Task: estimate the WC result for Ba₂AgAu₄Sb₃ [C222].
Answer: density of electronic states g(E) within roughly 0.4 eV on either side of the Fermi level 0.308 states/eV per atom

Task: estimate the WC result for a (112̄0)-oriented surface of wurtzite InBi (7.1 Å slab).
Answer: electron affinity χ 3.90 eV

Task: estimate the r²SCAN+rVV10 result for a (010)-oriented surface of MgLu₂TiO₆ [P2₁/c] (11.1 Å slab).
Answer: specific surface energy 1.72 J/m²

Q: What does r²SCAN+SOC give for Nb₄W₂Mo₃ [P3̄m1]?
A: The density of electronic states g(E) within roughly 0.2 eV on either side of the Fermi level is 0.516 states/eV per atom.

Q: What does PET-OMat-S (machine-learned potential) give for ordered CuCd₁.₅Hg₀.₅GaSe₄ [C2]?
A: The shear modulus (VRH average) is 19.95 GPa, the modulus of elasticity (Hill average) is 52.88 GPa, the largest normal-mode wavenumber at the simulation cell's Brillouin-zone center is 219.8 1/cm, the ΔE_mix vs. I4̄2m CuHg₂GaSe₄ and I4̄2m CuCd₂GaSe₄ is 0.577 meV/atom, the νH is 0.325 and the aggregate compressional wave velocity VP is 3.678 km/s.

Task: estimate the MACE-MPA-0 (machine-learned potential) result for Sc-site Ta in ScAg₂Sb [P4/mmm] (1/8 substitution).
Answer: ΔE_sub 2.53 eV

Q: What does mBEEF give for a (110)-oriented surface of HfCrFeAl [F4̄3m] (6.5 Å slab) (remark: doubtful)?
A: The maximum local spin moment is 3.567 μB.

Q: What does OFR2 give for LaRhPtAl₂ [P4/nmm] (remark: doubtful: it includes the strain energy of another functional's geometry)?
A: The E_form is -1.06 eV atom⁻¹.

Q: What does PET-OMat-S+D3(BJ) (machine-learned potential) give for Cd-site In (site 2 of 3) in Cd₃Zn₃Se₅Te [Cm] (1/9 substitution)?
A: The ΔE_sub is 0.42 eV.

Q: What does vdW-DF2 give for Hf₂C [P3̄m1]?
A: The volume is 17.1 Å3/atom.

Task: estimate the PET-OMAD-S (machine-learned potential) result for a neutral Mo-site vacancy (site 1 of 6) in TiNbMo₁₄ [Cmmm] (32-atom simulation cell, with respect to the elemental phases).
Answer: energy of formation 3.38 eV

Q: What does DFT (r2SCAN) give for a neutral Al-site vacancy in LaScAl₂ [Fm3̄m] (supercell size: 64 atoms)?
A: The mean outward displacement of first-shell atoms from the defect site is -0.074 angstrom and the largest host-atom relaxation distance is 0.274 angstrom.